Formula, Space group, System, Method, Remark, Result
4H-SiC, -, "carbon–carbon defect pair (C(i)–C(i)), 4H polytype, charge +1, spin 1/2, about Cs symmetry, nucleus: Si with 5 C at 1.78 to 2.06 Å and 2 Si at 2.64 Å, 1.78 Å from the atom with the most spin", r²SCAN on HSE06 geometries, the isotropic part lacks core polarization, isotropic ²⁹Si hyperfine coupling a -69.0 MHz; axial ²⁹Si hyperfine coupling b (A∥ = a + 2b) -13.6 MHz
"InMe3 adsorbed on fluorinated monoclinic HfO2(-111), with 18.3 F per nm²", -, associative (non-dissociative) adsorption at 0.76 nm⁻², r²SCAN+rVV10, "partly dissociated, with a bond stretched by over 18%; the surface is metastable, as it has a lower form; at best metastable, as a reacted form is lower in r2SCAN+rVV10; a bond of the surface opens", net Bader charge on the adsorbate 0.33 e; vacuum level shift on adsorption -1.34 eV
Σ29 (423)[11-2] symmetric tilt grain boundary in rock-salt TiN, -, -, r²SCAN, not checked against measurements, "work of separation to the crystal's plain, relaxed faces 3.68 J/m²; work of cleaving the perfect crystal on the boundary's planes 6.18 J/m²"
the reaction Ir(MeCp)(cod)* → Ir(cyclo[CCH2CH2CHCHCH2CH2CH])(MeCp)* + H* on Ir(111) precovered with 5.6 NH per nm², -, "1.61 nm² cell, cod: 1,5-cyclooctadiene", rev-vdW-DF2, this method missed its lab check on clean surfaces' barriers; the layer has a lower arrangement that the search missed; the search may have missed a lower arrangement of the layer, activation barrier from the adsorbed reactant 1.15 eV
"methylated amorphous SiO2 (a model of SiOCH), with 2.8 Si-CH3 and 1.4 OH per nm²", -, "reaction O-H* + SiH(NMe2)3 → O-SiH(NMe2)2* + HNMe2 (SiH(NMe2)3 = tris(dimethylamino)silane), 1.45 nm² cell", r²SCAN+rVV10, one patch of a glass that a learned potential made; the slab may have a lower form, Bader charge of the reacting O atom at the transition state -1.59 e; Bader charge of the reacting H atom at the transition state 0.52 e; Bader charge of the reacting Si atom at the transition state 3.08 e; Bader charge of the reacting N atom at the transition state -1.38 e
GaRhLi2, F-43m, -, r²SCAN+SOC, not checked against measurements, product ρλ of resistivity and mean free path (constant mean free path) 9.60 ×10⁻¹⁶ Ω m²
gaseous V(OMe), -, name: methoxovanadium, binary-encounter-Bethe (BEB) theory on Hartree-Fock orbitals with an ωB97M-V threshold, not checked against measurements; Hartree-Fock's electronic state may differ from DFT's, "electron-impact ionization rate coefficient (Maxwellian electrons, kT = 2 eV) 1.1e-15 m³/s; electron-impact ionization rate coefficient (Maxwellian electrons, kT = 3 eV) 4.8e-15 m³/s; electron-impact ionization rate coefficient (Maxwellian electrons, kT = 5 eV) 1.9e-14 m³/s; electron-impact ionization rate coefficient (Maxwellian electrons, kT = 10 eV) 7.3e-14 m³/s"
ordered Ga0.125Al0.875N, Cm, "tungsten atom occupying a gallium lattice site (W(Ga)), ordered alloy, elemental reference states for all atomic chemical potentials", r²SCAN with HSE06 band edges, not checked against measurements, formation energy with Fermi level in mid gap 3.26 eV; most stable charge with Fermi level in mid gap 1 e
gaseous Pt(PF3)4, -, name: tetrakis(trifluorophosphine)platinum, PBE0-D3(BJ)//ωB97X-D3(BJ), not checked against measurements, vertical ionization energy 9.64 eV; adiabatic ionization energy 8.49 eV; adiabatic electron affinity 0.75 eV; anion vertical detachment energy 3.31 eV
HfO2 (amorphous) on WSe2 (monolayer), -, Se atom (bonded to 3 W at 2.49 to 2.54 Å; 3.1 Å from the defect's centre; 1.7 Å into the monolayer WSe2 from the interface) at a Se vacancy (charge 0; 1.6 Å into the monolayer WSe2 from the interface) in a stack, PBEsol ΔSCF on HSE06+D3(BJ) geometries, atoms' shifts narrowly missed their lab check; one small model of the interface, core-level Se 3d binding-energy shift (relative to the mean line inside the monolayer WSe2 without the defect) -0.04 eV; initial-state part of the Se 3d shift (relative to the mean line inside the monolayer WSe2 without the defect) 0.00 eV; final-state (screening) part of the Se 3d shift (relative to the mean line inside the monolayer WSe2 without the defect) -0.04 eV
Cr atom occupying the B lattice site of a freestanding h-BN single layer, -, -, dielectric-dependent range-separated hybrid r²SCAN, -, most stable charge with Fermi level in mid gap 0.00 e; highest stable charge 1 e; lowest stable charge -1 e
reactant complex of the gas-phase ligand exchange Al(CH3CH(CH3)O)(CH3)2 + BH3 → AlH(CH3CH(CH3)O)(CH3) + BH2CH3, -, in the singlet electronic state, ωB97X-D3(BJ), -, Al-C distance (bond that the reaction breaks) 1.95 Å; Al-C Mayer bond order (bond that the reaction breaks) 1.15; B-H distance (bond that the reaction breaks) 1.30 Å; B-H Mayer bond order (bond that the reaction breaks) 0.60; Al-H distance (bond that the reaction forms) 1.79 Å; Al-H Mayer bond order (bond that the reaction forms) 0.38
gaseous GaMe(NCO), -, name: (isocyanato)(methyl)gallium, PBE0-D3(BJ)//ωB97X-D3(BJ), not checked against measurements, vertical ionization energy 8.00 eV; adiabatic ionization energy 6.93 eV; vertical electron affinity 1.35 eV; adiabatic electron affinity 1.84 eV; anion vertical detachment energy 2.22 eV
germanium (100)-(2×1) surface with one OH group and one hydrogen atom per dimer and the groups lined up on one side of the row, -, "band of the skeletal bend at Mo bonded to Cl and three O (mixed with the skeletal bend at Ge bonded to three Ge and O; the lower in wavenumber of 2 such; one mode per cell) at the reacting site after the step O-H* + MoO2Cl2 → O-MoO2Cl* + HCl, computational cell 1.3 nm² in area", r²SCAN+rVV10, the product may have lower forms, share of the named motion in the band 56 %
amorphous Al2O3 with 7.2 OH per nm², -, "reaction [C4H4N]* + MoO2Cl2 → Cl* + [C4H4N]MoO2Cl at a full inhibitor layer of pyrrole (bound by pyrrole + OH* → C4H4N* + H2O; 2.7 per nm²), less one molecule per cell,, 1.11 nm² cell, gas at 10 Pa", transition-state theory on rev-vdW-DF2//r²SCAN+rVV10, "not checked against measurements; from a constrained structure, not a true saddle; one patch of a glass that a learned potential made; the slab has a lower form; with estimated vibrations", log10 of the rate constant of the reaction from the adsorbed state in s⁻¹ (400 °C) 3.8
gaseous AlMeF2, -, name: difluoro(methyl)aluminium, CCSD(T)//ωB97X-D3(BJ), -, vertical ionization energy 11.99 eV; adiabatic ionization energy 10.74 eV
CrB-type PtZr, -, "crystal structure from r2SCAN, cell edges a, c, b in order of increasing length", GGA-PBEsol, the lattice has imaginary phonons at 295 K in one or more functionals, "product ρλ of resistivity and mean free path (constant mean free path, along a) 13.1 ×10⁻¹⁶ Ω m²; product ρλ of resistivity and mean free path (constant mean free path, along b) 20.6 ×10⁻¹⁶ Ω m²; product ρλ of resistivity and mean free path (constant mean free path, along c) 21.9 ×10⁻¹⁶ Ω m²; product ρλ of resistivity and mean free path (constant mean free path, from the conductivity's mean over directions) 17.6 ×10⁻¹⁶ Ω m²"
"monoclinic HfO2 of space group P21/c doped with La (3.12% of cation sites) and Al (3.12% of cation sites), compensated by vacancies on 1.56% of O sites", -, "relaxed lattice parameters and positions (zero stress), one Hf30LaAlO63 SQS, no configurational averaging", LDA, not checked against measurements, energy relative to the polar Pca21 phase -29.8 meV per formula unit
the reaction SiCl2F* → SiCl2* + F* on Si-terminated NbSi2(10-12), -, -, rev-vdW-DF2, this method missed its lab check; the saddle has no imaginary mode on a rigid slab, activation barrier from the adsorbed reactant 0.29 eV
Au3Zr, Pmmn, a < b setting, r²SCAN + Boltzmann transport, this method missed its lab check, phonon-limited resistivity at 295 K (along a) 32.1 μΩ cm; phonon-limited resistivity at 295 K (along b) 20.1 μΩ cm; phonon-limited resistivity at 295 K (along c) 42.5 μΩ cm; phonon-limited resistivity at 295 K (averaged over directions) 28.7 μΩ cm
the reaction SiCl4* → SiCl3* + Cl* on Si-terminated C54-TiSi2(111), -, -, rev-vdW-DF2, -, Si-Cl distance in the transition state (breaking bond) 2.25 Å; magnitude of the transition state's imaginary frequency (rigid slab) 72 cm-1; net Bader charge on the adsorbate in the transition state -0.39 e; zero-point correction to the forward barrier -0.03 eV
gas-phase dissociative electron attachment e⁻ + InMe2(dmp) → InMe2 + dmp⁻, -, dmp: 3-dimethylaminopropyl, B2GP-PLYP-D3(BJ)//ωB97X-D3(BJ), not checked against measurements, thermochemical threshold energy at 0 K 3.34 eV
gaseous Ni(CO)2(OH2), -, name: aquadicarbonylnickel, ωB97M-V//ωB97X-D3(BJ), -, change in the cation's energy on relaxing from the neutral's geometry -0.70 eV
F⁻ + NbCl3⁺ ion-pair channel of gas-phase NbFCl3 under electron impact, -, -, PBE0-D3(BJ)//ωB97X-D3(BJ), not checked against measurements, thermochemical threshold energy at 0 K 10.27 eV
the gas-phase protolysis NbCl5 + CH3CH(CH3)OH → Nb(CH3CH(CH3)O)Cl4 + HCl, -, -, r²SCAN-D4//ωB97X-D3(BJ), the same calculation in ωB97M-V missed its lab check on transition metals' reaction enthalpies, reaction enthalpy at 298 K -40.5 kJ/mol
perovskite SrTiO3 with 4 Ca for Sr in 8 formula units, -, "one quasi-random cell, (001) film clamped to the lattice of LaNiO3, space group Pm, pseudocubic axes a ≤ b", LDA, "the same calculation in r2SCAN+rVV10 missed its lab check; the perovskite cell's tilts and polarity may come from its cation order; for one orientation of the dopants; the cell is polar, so this may be a frozen ferroelectric's response; r2SCAN+rVV10 missed a lab check of how strain shifts anatase's soft mode; omits the quantum motion that keeps real SrTiO3 non-polar", soft-mode frequency along a 105 cm-1; soft-mode frequency along b 97 cm-1; soft-mode frequency along c 118 cm-1; soft-mode share of the ionic permittivity along a 0.10; soft-mode share of the ionic permittivity along b 0.16; soft-mode share of the ionic permittivity along c 0.17
rearranged OH-terminated amorphous InGaZnO4 with 3.4 OH/nm² replaced by Br, -, "periodic surface cell, 1.16 nm² in area", r²SCAN+rVV10, "a rebuilt layer, which a real surface needn't reach; from a provisional projection; one patch of a glass that a learned potential made", mean ICOHP of the intact back bonds to O before the modification (surface Zn bonded to 1 Br of the added atoms) -1.65 eV; mean ICOHP of the intact back bonds to O after the modification (surface Zn bonded to 1 Br of the added atoms) -1.77 eV
gaseous IrO2F2, -, name: difluorodioxoiridium, CCSD(T)//ωB97X-D3(BJ), not checked against measurements, adiabatic ionization energy 10.55 eV; vertical electron affinity 2.72 eV; adiabatic electron affinity 4.76 eV; anion vertical detachment energy 5.47 eV
"indium zinc oxide (amorphous, 1 In per 2 Zn)", -, "In atom (bonded to 5 O at 2.09 to 2.23 Å), quenched structure 2, no defects", r²SCAN with semicore states, "such values missed their lab check, which had only other elements; a learned potential made the glass", quadrupole coupling C_Q of ¹¹⁵In 221 MHz
the gas-phase reaction P(NEt2)3 → P(NHEt)(NEt2)2 + C2H4, -, -, PBE0-D3(BJ), -, magnitude of the transition state's imaginary frequency 904 cm-1; C-H distance in the transition state (breaking bond) 1.755 Å; N-C distance in the transition state (breaking bond) 1.558 Å; N-H distance in the transition state (forming bond) 1.131 Å
noncentrosymmetric orthorhombic Pca2₁ polymorph of Hf0.5Zr0.5O2, -, "(111) film, εxx = εyy = -2%, single SQS cell (Hf16Zr16O64)", r²SCAN, not checked against measurements, lattice constant a 5.216 Å; lattice constant b 5.017 Å; lattice constant c 5.047 Å
"In-Ga-Zn oxide (amorphous, 2:2:1 metal atomic ratio)", -, "O atom (bonded to 2 In and 1 Ga; 2.97 Å from the defect) at interstitial H (charge -1; as H on metal; nearest metals In at 1.7 Å, Ga at 2.5 Å, Ga at 2.6 Å, Ga at 3.3 Å and Ga at 3.3 Å)", r²SCAN, "not checked against measurements; a learned potential made the glass; the structure isn't a minimum in HSE06; usually not the lowest form at this charge; without the cell's charged background, about 0.2 eV higher per unit of positive charge; with the core hole its sign may differ", initial-state O 1s binding-energy shift (relative to its element's mean in the defect-free film) -0.29 eV; initial-state O 1s binding-energy shift (relative to the same atom without the defect) -0.19 eV